{"compound": "monoclinic HfO2", "space_group": "P2_1/c", "system": "complex formed by an O interstitial and Sn substituting for Hf, charge -1, spin 1/2, about C1 symmetry, nucleus: O with 3 Hf at 2.04 to 2.14 Å, 2.5 Å from the atom with the most spin", "method": "PBEsol on HSE06 geometries", "remark": "this charge is never the stable one", "isotropic part of the ¹⁷O hyperfine tensor [MHz]": -6.89, "anisotropic ¹⁷O hyperfine coupling constant b (A∥ = a + 2b) [MHz]": -7.92, "eQV_zz/h at the ¹⁷O nucleus [MHz]": 0.71, "spin density integrated over the atom's Voronoi cell [electrons]": 0.048}
{"compound": "monoclinic ZrO2", "space_group": "P2_1/c", "system": "complex formed by the O vacancy and Sr substituting for Zr, charge +1, spin 1/2, on the O site with 3 Zr at a mean 2.09 Å, about C1 symmetry, nucleus: O with 3 Zr at 2.04 to 2.11 Å, 2.7 Å from the atom with the most spin", "method": "PBEsol on HSE06 geometries", "remark": "this charge is never the stable one", "isotropic part of the ¹⁷O hyperfine tensor [MHz]": -3.03, "anisotropic ¹⁷O hyperfine coupling constant b (A∥ = a + 2b) [MHz]": -5.47, "eQV_zz/h at the ¹⁷O nucleus [MHz]": -0.64, "spin density integrated over the atom's Voronoi cell [electrons]": 0.033}
{"compound": "alpha-Al2O3", "space_group": "R-3c", "system": "Ca on Al's site next to interstitial Cu, charge +1, spin 1/2, about C1 symmetry, nucleus: O with 1 Cu at 1.86 Å, 3 Al at 1.87 to 2.08 Å and 1 Ca at 2.31 Å, 1.86 Å from the atom with the most spin", "method": "r2SCAN on HSE06 geometries", "remark": "in a test radical the isotropic part was over 25% off the all-electron value", "isotropic part of the ¹⁷O hyperfine tensor [MHz]": -41.7, "anisotropic ¹⁷O hyperfine coupling constant b (A∥ = a + 2b) [MHz]": -23.0}